{"formula": "Ni5GeSb", "sg": "No. 123", "xc": "r2SCAN", "enthalpy of formation [eV/atom]": -0.15}
{"formula": "K3Tl3HgBr8", "sg": "No. 166", "xc": "r2SCAN+rVV10", "enthalpy of formation [eV/atom]": -1.25}
{"formula": "SnTeI6", "sg": "No. 12", "xc": "r2SCAN+rVV10", "enthalpy of formation [eV/atom]": -0.25}
{"formula": "Ca2Pd2Ga", "sg": "No. 15", "xc": "r2SCAN", "enthalpy of formation [eV/atom]": -0.80}
{"formula": "CuTcO4Br", "sg": "P-1", "xc": "r2SCAN", "enthalpy of formation [eV/atom]": -1.11}
{"formula": "Ba6RhSb2", "sg": "P-62m", "xc": "r2SCAN+rVV10", "enthalpy of formation [eV/atom]": -0.77}
{"formula": "Cu2NiSe3", "sg": "No. 9", "xc": "r2SCAN", "enthalpy of formation [eV/atom]": -0.22}
{"formula": "Tl2Ag2Se3S", "sg": "No. 5", "xc": "r2SCAN+rVV10", "enthalpy of formation [eV/atom]": -0.21}
{"formula": "Ba5Zn4Ga", "sg": "No. 123", "xc": "r2SCAN", "enthalpy of formation [eV/atom]": -0.20}
{"formula": "Ho2Re3Si5", "sg": "No. 128", "xc": "r2SCAN", "enthalpy of formation [eV/atom]": -0.64}
{"formula": "Na4AlV3O8", "sg": "No. 12", "xc": "r2SCAN+U", "enthalpy of formation [eV/atom]": -2.46}
{"formula": "Ba3Pt", "sg": "No. 65", "xc": "r2SCAN+rVV10", "enthalpy of formation [eV/atom]": -0.48}
{"formula": "Pt3In2Ga2", "sg": "No. 12", "xc": "r2SCAN", "enthalpy of formation [eV/atom]": -0.60}
{"formula": "LaZnSnH", "sg": "No. 129", "xc": "r2SCAN", "enthalpy of formation [eV/atom]": -0.66}
{"formula": "CrRh2Zn", "sg": "No. 225", "xc": "r2SCAN", "enthalpy of formation [eV/atom]": -0.32}
{"formula": "Sc2Ni3Ru", "sg": "R-3m", "xc": "r2SCAN", "enthalpy of formation [eV/atom]": -0.45}
{"formula": "Li4HP5O15", "sg": "No. 2", "xc": "r2SCAN", "enthalpy of formation [eV/atom]": -2.35}
{"formula": "C16H14N4O5", "sg": "No. 2", "xc": "r2SCAN+rVV10", "enthalpy of formation [eV/atom]": -0.29}
{"formula": "Rb3GeF7", "sg": "No. 127", "xc": "r2SCAN", "enthalpy of formation [eV/atom]": -2.98}
{"formula": "BaIrZnGa2", "sg": "No. 123", "xc": "r2SCAN", "enthalpy of formation [eV/atom]": -0.56}
{"formula": "Ni7Au2", "sg": "P-31m", "xc": "r2SCAN", "enthalpy of formation [eV/atom]": 0.15}
{"formula": "Sr2InAlO5", "sg": "No. 36", "xc": "r2SCAN", "enthalpy of formation [eV/atom]": -2.77}
{"formula": "BaCeCl5", "sg": "C2/c", "xc": "r2SCAN+U", "enthalpy of formation [eV/atom]": -2.81}
{"formula": "C12H10CdN2O8", "sg": "No. 13", "xc": "r2SCAN+rVV10", "enthalpy of formation [eV/atom]": -0.45}